Calculated properties

DFT (LDA) gives CaF2-type platinum dialuminide a calculated electronic band gap of 0.00 eV. Experiment gives it a band gap of 0 eV (a metal, no gap).
BLYP predicts that SrGa$_{6}$ (P4/mmm, no. 123) has a calculated electronic band gap of 0.00 eV.
r2SCAN+D3(BJ) predicts that MoWSeS$_{3}$ (Cm, no. 8) has a calculated electronic band gap of 0.95 eV.
DFT-r2SCAN gives LiZn2GaO4 (I-42m) (on the lattice of LiZn2AlO4) a calculated electronic band gap of 2.41 eV.
DFT-HSE06 gives ScHfAl (P4/nmm, no. 129) (in the ScHfSn lattice) a calculated electronic band gap of 0.00 eV.
DFT-r2SCAN gives PbSi$_{4}$C (Imm2, no. 44) (-1.2% axial strain in the [010] direction) a calculated electronic band gap of 0.00 eV.
DFT-HSE06 predicts that FeIr$_{7}$ (Fm-3m, no. 225) (at p = 15 GPa) (remark: not the ground state) has a calculated electronic band gap of 0.00 eV.
HSE12s predicts that Au$_{2}$CdSiTe$_{4}$ (I-42m, no. 121) has a calculated electronic band gap of 0.44 eV.